Computed values

DFT-HSE06 predicts that CaSnTeO₆ [No. 149] has a calculated bandgap energy of 4.55 eV.
DFT-HSE06 predicts that the MgCuP(101̄0) surface [No. 186] (13.7 Å film) (remark: doubtful: the run may have ended in a false, metastable or unconverged electronic or spin state) has a calculated bandgap energy of 0.00 eV.